Calculated properties

Task: estimate the DFT-r2SCAN result for Rh2NbIn (Fm-3m).
Answer: spin-wave stiffness constant D 437 meV Å² and exchange stiffness constant A_ex 3.3 pJ/m